Calculated properties

## isolated Ge adatom on H-covered Si(111) (H bound 1:1 to the top-layer Si atoms)
r²SCAN+rVV10 results
remark: it has partly or wholly broken a bond of the surface
minimum adatom–H distance in the ground-state adsorption geometry: 1.59 Å
adsorption height at the most stable site, measured from the clean surface's topmost atom: 0.64 Å
QTAIM (Bader) charge at the minimum-energy site: 0.43 e
adatom local spin magnetic moment, magnitude, by Hirshfeld analysis at the energetically most favorable site: 0.00 μB

## single Cu adatom on Ge(100)-(2×1):H (1 H per Ge dimer atom)
r²SCAN+rVV10 results
remark: the adatom is metastable, as it's lower once it enters or rearranges the surface
minimum adatom–H distance in the ground-state adsorption geometry: 1.65 Å
adsorption height at the most stable site, measured from the clean surface's topmost atom: -1.87 Å
QTAIM (Bader) charge at the minimum-energy site: 0.25 e
adatom local spin magnetic moment, magnitude, by Hirshfeld analysis at the energetically most favorable site: 0.09 μB

## single Ag adatom on H/Ru(0001) (θ_H = 1 ML in fcc hollows)
r²SCAN+rVV10 results
minimum adatom–H distance in the ground-state adsorption geometry: 2.10 Å
adsorption height at the most stable site, measured from the clean surface's topmost atom: 1.32 Å
QTAIM (Bader) charge at the minimum-energy site: 0.33 e
adatom local spin magnetic moment, magnitude, by Hirshfeld analysis at the energetically most favorable site: 0.00 μB